First-principles data

| formula | space group | case | method | lowest zone-centre optic mode frequency (negative when imaginary) [cm^-1] |
|---|---|---|---|---|
| Sc2AgIn | P4/mmm, tetragonal | under 1 GPa | LDA | 97.35 |
| IrPdCuAl | F-43m, cubic | -0.5% [110] uniaxial strain | PBEsol | 153.7 |